When C10H10O2S2 [#15] ((010) biaxial strain, ε = -0.75%) is calculated with r²SCAN+rVV10 (remark: doubtful), the directional harmonic mean hole mass ⟨1/mh*⟩⁻¹ is 3.449 m₀.

We ran SCC-DFTB+LJ (tight binding) on C24H16S2 [#14] (under 1.5 GPa pressure) (remark: doubtful) and found that its directional harmonic mean hole mass ⟨1/mh*⟩⁻¹ is 5.706 m₀.

We ran r²SCAN+D3(BJ) on C10H10F6IN2P [#12] ((100) biaxial strain, ε = -1.5%) (remark: doubtful) and found that its directional harmonic mean hole mass ⟨1/mh*⟩⁻¹ is 1.708 m₀.

We ran PBEsol on TiWO5 [#15] and found that its directional harmonic mean hole mass ⟨1/mh*⟩⁻¹ is 2.530 m₀.

We ran PBEsol on H4MnNBr3 [#173] (remark: not the ground state; doubtful) and found that its directional harmonic mean hole mass ⟨1/mh*⟩⁻¹ is 1.932 m₀.

When Mg2HgZnTe4 [#156] is calculated with mBEEF, the directional harmonic mean hole mass ⟨1/mh*⟩⁻¹ is 0.216 m₀ and the median of the optical transition energies is 4.731 eV.

We ran vdW-DF2 on C8H2I4O4 [C2/m] and found that its directional harmonic mean hole mass ⟨1/mh*⟩⁻¹ is 1.487 m₀.

When KTaO3 [Pm-3m] (-1% biaxial strain in the (110) plane) is calculated with r²SCAN (remark: doubtful), the directional harmonic mean hole mass ⟨1/mh*⟩⁻¹ is 1.456 m₀.